Computed values

| Compound | Space group | Case | Method | Change in net magnetic moment per vacancy [μ_B] |
|---|---|---|---|---|
| Ti4Ge2N3 | R-3m | neutral Ge vacancy | r2SCAN meta-GGA | 0.00 |
| ZnTi2N3 (zinc titanium nitride) | R3m | V_Zn (q = 0) | r2SCAN meta-GGA | 0.00 |
| Pt2PdSi (platinum palladium silicide) | Pnma | V_Pd (q = 0) | r2SCAN meta-GGA | 0.00 |
| Fe3AlSi2 (iron aluminum silicide) | P4/mmm | V_Fe (q = 0) | r2SCAN meta-GGA | 0.00 |